Computed values

We ran PBEsol on the C54 TiSi₂ (011) twin boundary with Zn substituting for Si (solute loading 0.88 atoms nm⁻², a the shortest axis, c the longest) (remark: not checked against measurements) and found that its segregation energy from the same sort of site in bulk TiSi2 (negative if bound) (most stable site) is -0.20 eV.